DFT results

tetragonal Au1 Rb1 S2 [P4/mbm], (101) slab, slab thickness = 14.5 Å by DFT-PBEsol -> surface energy 0.66 J/m2
orthorhombic Mo1 Pd2 [Cmcm], (100) slab, slab thickness = 4.1 Å by DFT-HSE06 -> density of states within about 0.2 eV of the Fermi level 0.759 states/eV per atom
monoclinic CoC6N6H8O2 [C2/m], neutral Va_N defect (next to 1 C), 46 atoms/cell by r²SCAN+rVV10 -> net spin moment of the cell 5 μB, largest spin moment on one atom 2.663 μB
orthorhombic P1 S4 Sc5 [Immm], (001) slab, slab thickness = 9.1 Å by DFT-PBEsol -> density of states within about 0.2 eV of the Fermi level 0.646 states/eV per atom
Sr2Cu3S2O3 [Imm2] by DFT (LDA) -> formation energy -1.43 eV/atom
rhombohedral Pb7 S6 Se1 [R-3], neutral Va_S defect, relative to the pure elements, supercell of 28 atoms by DFT-PBEsol (remark: doubtful) -> formation energy 1.80 eV
D019 Ti3Sn, Bi_Sn defect, 1/6 substitution by DFT-PBEsol -> substitution energy 0.78 eV
monoclinic Mo6 Ta2 W1 [C2/m] by DFT-PBEsol -> density of states within about 0.2 eV of the Fermi level 0.497 states/eV per atom, shear modulus (Hill average) 121.8 GPa, Young's modulus (Hill average) 317.9 GPa, Poisson's ratio (Hill average) 0.304, longitudinal speed of sound in a polycrystal 5.754 km/s, transverse speed of sound in a polycrystal 3.051 km/s